## monoclinic Ba₂SrLaO₄ in C2/m
DFT-r2SCAN results
mean separation ⟨d⟩ between barium and its 6 closest neighbors: 2.794 Å
mean separation ⟨d⟩ between strontium and its 6 closest neighbors: 2.593 Å

## monoclinic Ba₆SSe₃Te₂ in C2/m
DFT-r2SCAN results
mean separation ⟨d⟩ between barium and its 6 closest neighbors: 3.379 Å